{"formula": "orthorhombic ordered PtGe0.25Si0.75", "sg": "Pmc21", "case": "uniaxial strain ∥ [010]: -2%", "xc": "r2SCAN", "remark": "doubtful: the average over energy may be far from the value at the Fermi level itself, and can even change the other way", "electronic density of states near the Fermi level (within about 0.4 eV) [states/eV per atom]": 0.232}
{"formula": "monoclinic ordered Cd0.5Zn0.5S", "sg": "Pm", "case": "ε_biax = -0.75% in the (001) plane", "xc": "PBE+D3(BJ)", "effective mass of electrons [m_e]": 0.15}